According to r2SCAN+rVV10, an F atom (bonded to Sn; accepting 2 H bonds from O; one of 2 alike) of intact adsorbed SnF4 on hydroxylated α-Al2O3(0001), with 15.3 bridging OH per nm² (coverage 0.73 per nm²) (remark: at best metastable, as a reacted form is lower; a bond of the surface opens) has a d(F–Sn) of 1.98 Å, a shortest H···acceptor distance among hydrogen bonds accepted from O of 1.63 Å and a height relative to the topmost heavy atom of the surface before adsorption of 2.2 Å.

According to r2SCAN+rVV10, a surface F atom (bonded to Sn; level with the surface's top heavy atom; one of 6 alike) of rutile SnO₂ (110) surface after fluorination (4.7 × 10¹⁴ terminal and 4.7 × 10¹⁴ bridging F atoms/cm²) has a d(F–Sn) of 1.90 Å.